Calculated properties

Compound & System & Functional & Remark & Result \\
\hline
extra H₂O molecule, whole or dissociated into two OH groups, in amorphous In-Zn oxide (In:Zn = 1:3) & charge 0, as two hydroxyls, with O bonded to Zn at 2.00 Å, In at 2.14 Å, Zn at 2.15 Å, and O bonded to Zn at 1.94 Å, Zn at 2.02 Å, Zn at 2.10 Å & r²SCAN & a learned potential made the glass & highest harmonic wavenumber of the defect with the host atoms frozen 2910 cm⁻¹; mean QTAIM charge of those O atoms -1.29 e \\
a-In-Ga-Zn-O (In:Ga:Zn = 2:1:1) containing an O_i defect & charge -2, as an oxide ion, with O bonded to Zn at 1.98 Å, Zn at 2.05 Å, Zn at 2.09 Å, In at 2.23 Å & r²SCAN & a learned potential made the glass & highest harmonic wavenumber of the defect with the host atoms frozen 438 cm⁻¹; net atomic charge of that O from Bader analysis -1.28 e \\